At the DD-r²SCANH with spin-orbit coupling level, CaO4Se (I4_1/a, #88) shows a computed band gap of 7.70 eV.
At the DFT (r2SCAN) level, BaGa3La5 (P6_3/mcm, #193) shows a computed band gap of 0.00 eV.
At the r²SCAN+rVV10 level, CSi (R-3m, #166) shows a computed band gap of 0.64 eV. When CSi (phase not stated) is measured, the band gap is 2.3 eV (298 K, one of two polymorphs).
According to DFT (r2SCAN), YNb3O6 (Cm) has a computed band gap of 0.53 eV.
At the DFT (r2SCAN) level, MoO6Tl2 (Pbca, #61) shows a computed band gap of 1.30 eV.
According to r²SCAN+rVV10, Br8PmTa (P2/c, #13) (remark: 4f levels left out) has a computed band gap of 2.46 eV.
According to r²SCAN+U, triphylite (FeLiO4P) has a computed band gap of 3.43 eV.
At the DFT (r2SCAN) level, Co2P (Fm-3m, #225) shows a computed band gap of 0.00 eV.
At the r²SCAN+U level, O6SiTi3 (C2, #5) shows a computed band gap of 1.09 eV.
At the hybrid DFT (HSE06) level, CaV6Tc4O24 (R-3) shows a computed band gap of 2.68 eV.
At the r²SCAN+rVV10 level, BiF7Ru (I4/m, #87) (remark: without spin-orbit coupling) shows a computed band gap of 0.12 eV.
According to DFT (r2SCAN), Mo2NiPt3 (Pmma, #51) has a computed band gap of 0.00 eV.